Computed values

| formula | symmetry | case | functional | remark | result |
|---|---|---|---|---|---|
| monoclinic ordered Sn0.4Ge0.2Si0.4 | C2/m | - | DFT (r2SCAN) | - | heat of formation 0.10 eV atom⁻¹ |
| Sn3Si8C3 | Cm | neutral Si vacancy (site 3 of 8), 42-atom cell, from the pure elements | DFT (r2SCAN) | - | energy of formation 0.50 eV |
| PtAgCu2 | I4/mmm | (100) surface, 4.0 Å film | hybrid DFT (HSE06) | - | electron work function 4.54 eV |
| monoclinic Cd1 S3 Te1 Zn3 | Cm | (0 1 0) facet, t_film = 5.9 Å | DFT (PBEsol) | - | electron affinity 3.60 eV |
| chalcopyrite zinc tin arsenide | - | Se_{Zn}, 1 out of 10 | hybrid DFT (HSE06) | doubtful: it includes the strain energy of another functional's geometry | ΔE_sub 2.74 eV |
| Co2NiCu | I-4m2 | (100) surface, 3.5 Å film | HSE12s | - | net spin moment 1.30 Bohr magnetons per atom |
| orthorhombic perovskite lutetium cobaltite | - | (1 0 0) facet, t_film = 10.8 Å | hybrid DFT (HSE06) | - | ionization potential 6.87 eV |
| NbIrNi4 | F-43m | neutral Ni vacancy, 24-atom cell | DFT (PBEsol) | doubtful | net spin magnetization integrated over the cell 0.889 μ_B |
| B2 NiMn | - | In_{Ni}, 1 out of 16 | DFT (r2SCAN) | doubtful | net spin magnetization integrated over the cell 76.08 μ_B |
| Y2Cu2Ga | C2/c | (010) surface, 5.4 Å film | DFT (PBEsol) | - | mean density of states in a window of roughly ±0.2 eV centred on EF 0.968 states/eV per atom |
| cubic Se (selenium) | Pm-3m | P_{Se}, 1 out of 32 | DFT (r2SCAN) | - | mean density of states in a window of roughly ±0.4 eV centred on EF 0.514 states/eV per atom |
| rutile VO2 | P42/mnm | - | DFT (PBEsol) | - | mean density of states in a window of roughly ±0.4 eV centred on EF 0.546 states/eV per atom; spin polarisation near the Fermi level 68.40 %; maximum local spin moment 0.861 μ_B |
| cubic As1 Fe1 Mn2 | F-43m | - | DFT (LDA) | - | net spin moment 0.75 Bohr magnetons per atom |
| orthorhombic Hf2 N2 Ti1 Zr1 | Amm2 | Hf_{Zr}^{0}, periodic cell with 24 atoms | BEEF-vdW | - | mean density of states in a window of roughly ±0.4 eV centred on EF 0.476 states/eV per atom |
| orthorhombic Hg1 S3 Zn2 | Imm2 | (1 0 0) facet, t_film = 3.9 Å | DFT (PBEsol) | - | electron affinity 3.79 eV |
| RuIrCu3Al5 | Cm | - | DFT (r2SCAN) | - | volume per atom 14.1 Å³/atom |
| orthorhombic Au1 Ca1 Si3 Sr1 | Fmmm | Ca_{Sr}^{0}, supercell size: 24 atoms, reference: pure elements | PET-OMat-S (machine-learned potential) | - | energy of formation 0.01 eV |
| A15 Mo3Pt | - | Zn_{Mo}, 1 out of 24 | hybrid DFT (HSE06) | - | mean density of states in a window of roughly ±0.4 eV centred on EF 0.702 states/eV per atom |
| cubic Ta1 Zn7 | Fm-3m | O_{i}^{0}, in the tantalum-rich limit, using a cell of 32 atoms | SevenNet-l3i5 (machine-learned potential) | - | energy of formation -0.06 eV |
| hexagonal Hf1 Ru6 Zn1 | P-6m2 | - | MACE-MPA-0 (machine-learned potential) | - | G_VRH 58.08 GPa; Young's modulus E in the Hill approximation 158.8 GPa; elastic stiffness coefficient c11 250.8 GPa; elastic stiffness coefficient c12 158.2 GPa; elastic stiffness coefficient c13 155.1 GPa; elastic stiffness coefficient c33 383.5 GPa |
| orthorhombic CaZrO3 | Pnma | Pb substituting for Ca, 1 in 8 | DFT (PBEsol) | - | calculated largest spacing between adjacent energy levels near the Fermi level 3.307 eV; calculated energy gap between occupied and unoccupied states 3.307 eV |
| Rh1 Ru1 Ti1 Zn1 | - | thin (110)-oriented layer, thickness ~9 Å, Co replacing the outermost Rh atoms | DFT (PBEsol) | - | calculated energy gap 0.00 eV |
| AlB2-type TaB2 | P6/mmm | - | BEEF-vdW | - | mean density of states in a window of roughly ±0.4 eV centred on EF 0.337 states/eV per atom |
| monoclinic B13 Nb14 S1 | C2 | - | DFT (r2SCAN) | - | mean density of states in a window of roughly ±0.4 eV centred on EF 0.305 states/eV per atom |